First-principles data

orthorhombic CsTmSiS4 (P212121, orthorhombic) by r2SCAN+rVV10 => rms displacement at 298 K (Cs, a) 0.211 Å, rms displacement at 298 K (Cs, b) 0.139 Å, rms displacement at 298 K (Cs, c) 0.124 Å, rms displacement at 298 K (Tm, a) 0.096 Å, rms displacement at 298 K (Tm, b) 0.100 Å, rms displacement at 298 K (Tm, c) 0.109 Å
tetragonal YOF (P4/nmm) by r2SCAN => rms displacement at 298 K (Y, c) 0.065 Å, rms displacement at 298 K (Y, perpendicular to c) 0.066 Å, rms displacement at 298 K (O, c) 0.083 Å, rms displacement at 298 K (O, perpendicular to c) 0.070 Å, rms displacement at 298 K (F, c) 0.089 Å, rms displacement at 298 K (F, perpendicular to c) 0.115 Å
monoclinic Cs<sub>2</sub>Y<sub>2</sub>PaSe<sub>6</sub> (C2/m) by r2SCAN+rVV10 => rms displacement at 298 K (Cs, a) 0.165 Å, rms displacement at 298 K (Cs, b) 0.163 Å, rms displacement at 298 K (Cs, c) 0.126 Å, rms displacement at 298 K (Y, a) 0.092 Å, rms displacement at 298 K (Y, b) 0.094 Å, rms displacement at 298 K (Y, c) 0.118 Å
tetragonal ordered ZnSn<sub>0.5</sub>Si<sub>0.5</sub>P<sub>2</sub> (I-4) by r2SCAN => rms displacement at 298 K (Zn, c) 0.096 Å, rms displacement at 298 K (Zn, perpendicular to c) 0.096 Å, rms displacement at 298 K (Sn, c) 0.081 Å, rms displacement at 298 K (Sn, perpendicular to c) 0.083 Å, rms displacement at 298 K (Si, c) 0.077 Å, rms displacement at 298 K (Si, perpendicular to c) 0.079 Å
Ni2B (I4/mcm) by r2SCAN => rms displacement at 298 K (Ni, c) 0.063 Å, rms displacement at 298 K (Ni, perpendicular to c) 0.063 Å, rms displacement at 298 K (B, c) 0.085 Å, rms displacement at 298 K (B, perpendicular to c) 0.070 Å
monoclinic BaTeF (C2/m) by r2SCAN+rVV10 => rms displacement at 298 K (Ba, a) 0.099 Å, rms displacement at 298 K (Ba, b) 0.101 Å, rms displacement at 298 K (Ba, c) 0.126 Å, rms displacement at 298 K (Te, a) 0.114 Å, rms displacement at 298 K (Te, b) 0.128 Å, rms displacement at 298 K (Te, c) 0.122 Å
tetragonal sodium iron arsenide (P4/nmm) by r2SCAN => rms displacement at 298 K (Na, c) 0.121 Å, rms displacement at 298 K (Na, perpendicular to c) 0.125 Å, rms displacement at 298 K (Fe, c) 0.095 Å, rms displacement at 298 K (Fe, perpendicular to c) 0.091 Å, rms displacement at 298 K (As, c) 0.097 Å, rms displacement at 298 K (As, perpendicular to c) 0.087 Å
tetragonal BaGaAlS<sub>4</sub> (P4/nbm) by r2SCAN+rVV10 => rms displacement at 298 K (S, c) 0.096 Å, rms displacement at 298 K (S, perpendicular to c) 0.111 Å
orthorhombic RbTbCdTe<sub>3</sub> (Cmcm) by r2SCAN+rVV10 => rms displacement at 298 K (Cd, a) 0.126 Å, rms displacement at 298 K (Cd, b) 0.153 Å, rms displacement at 298 K (Cd, c) 0.119 Å, rms displacement at 298 K (Te, a) 0.113 Å, rms displacement at 298 K (Te, b) 0.126 Å, rms displacement at 298 K (Te, c) 0.119 Å
Sr4CoNbO8 (Cmmm) by r2SCAN+U => rms displacement at 298 K (Sr, a) 0.081 Å, rms displacement at 298 K (Sr, b) 0.067 Å, rms displacement at 298 K (Sr, c) 0.080 Å, rms displacement at 298 K (Co, a) 0.049 Å, rms displacement at 298 K (Co, b) 0.059 Å, rms displacement at 298 K (Co, c) 0.049 Å
hexagonal LiHoGe (P-62m) by r2SCAN => rms displacement at 298 K (Li, c) 0.105 Å, rms displacement at 298 K (Li, perpendicular to c) 0.112 Å, rms displacement at 298 K (Ho, c) 0.079 Å, rms displacement at 298 K (Ho, perpendicular to c) 0.083 Å, rms displacement at 298 K (Ge, c) 0.074 Å, rms displacement at 298 K (Ge, perpendicular to c) 0.085 Å
monoclinic BaRuO<sub>4</sub> (P2<sub>1</sub>/c) by r2SCAN => rms displacement at 298 K (O, a) 0.148 Å, rms displacement at 298 K (O, b) 0.156 Å, rms displacement at 298 K (O, c) 0.147 Å
M'-type lutetium tantalate by r2SCAN => rms displacement at 298 K (Lu, a) 0.062 Å, rms displacement at 298 K (Lu, b) 0.068 Å, rms displacement at 298 K (Lu, c) 0.064 Å, rms displacement at 298 K (Ta, a) 0.056 Å, rms displacement at 298 K (Ta, b) 0.060 Å, rms displacement at 298 K (Ta, c) 0.053 Å
tetragonal tricadmium silicate (P4/nmm) by r2SCAN => rms displacement at 298 K (Cd, c) 0.094 Å, rms displacement at 298 K (Cd, perpendicular to c) 0.095 Å, rms displacement at 298 K (Si, c) 0.070 Å, rms displacement at 298 K (Si, perpendicular to c) 0.066 Å, rms displacement at 298 K (O, c) 0.090 Å, rms displacement at 298 K (O, perpendicular to c) 0.094 Å
tetragonal Fe<sub>8</sub>Co (I4/mmm) by r2SCAN => rms displacement at 298 K (Fe, c) 0.068 Å, rms displacement at 298 K (Fe, perpendicular to c) 0.067 Å, rms displacement at 298 K (Co, c) 0.064 Å, rms displacement at 298 K (Co, perpendicular to c) 0.064 Å
orthorhombic MgMnSnO<sub>4</sub> (Imma) by r2SCAN+U => rms displacement at 298 K (Mg, a) 0.077 Å, rms displacement at 298 K (Mg, b) 0.074 Å, rms displacement at 298 K (Mg, c) 0.073 Å, rms displacement at 298 K (Mn, a) 0.082 Å, rms displacement at 298 K (Mn, b) 0.077 Å, rms displacement at 298 K (Mn, c) 0.081 Å
tetragonal MgMn(SeO<sub>4</sub>)<sub>2</sub> (I-4m2) by r2SCAN+U => rms displacement at 298 K (O, c) 0.103 Å, rms displacement at 298 K (O, perpendicular to c) 0.119 Å
monoclinic SrCoAs<sub>2</sub>O<sub>7</sub> (P2<sub>1</sub>/c) by r2SCAN+U => rms displacement at 298 K (Sr, a) 0.083 Å, rms displacement at 298 K (Sr, b) 0.095 Å, rms displacement at 298 K (Sr, c) 0.096 Å, rms displacement at 298 K (Co, a) 0.088 Å, rms displacement at 298 K (Co, b) 0.083 Å, rms displacement at 298 K (Co, c) 0.083 Å
orthorhombic SrMnO<sub>2</sub>I (Cmcm) by r2SCAN+U => rms displacement at 298 K (O, a) 0.080 Å, rms displacement at 298 K (O, b) 0.133 Å, rms displacement at 298 K (O, c) 0.078 Å, rms displacement at 298 K (I, a) 0.118 Å, rms displacement at 298 K (I, b) 0.127 Å, rms displacement at 298 K (I, c) 0.120 Å
K3LiSi4 (Pnma) by r2SCAN => rms displacement at 298 K (K, a) 0.171 Å, rms displacement at 298 K (K, b) 0.207 Å, rms displacement at 298 K (K, c) 0.165 Å, rms displacement at 298 K (Li, a) 0.162 Å, rms displacement at 298 K (Li, b) 0.173 Å, rms displacement at 298 K (Li, c) 0.210 Å
tetragonal Mg<sub>2</sub>FeF<sub>6</sub> (P4<sub>2</sub>/mnm) by r2SCAN+U => rms displacement at 298 K (Mg, c) 0.074 Å, rms displacement at 298 K (Mg, perpendicular to c) 0.081 Å, rms displacement at 298 K (Fe, c) 0.072 Å, rms displacement at 298 K (Fe, perpendicular to c) 0.081 Å, rms displacement at 298 K (F, c) 0.088 Å, rms displacement at 298 K (F, perpendicular to c) 0.103 Å
monoclinic Na<sub>2</sub>CeS<sub>3</sub> (C2/m) by r2SCAN => rms displacement at 298 K (S, a) 0.106 Å, rms displacement at 298 K (S, b) 0.105 Å, rms displacement at 298 K (S, c) 0.107 Å
orthorhombic rubidium manganate (Pnma) by r2SCAN+U => rms displacement at 298 K (O, a) 0.155 Å, rms displacement at 298 K (O, b) 0.164 Å, rms displacement at 298 K (O, c) 0.162 Å
trigonal CaHfWO<sub>6</sub> (P-31c) by r2SCAN => rms displacement at 298 K (O, c) 0.090 Å, rms displacement at 298 K (O, perpendicular to c) 0.087 Å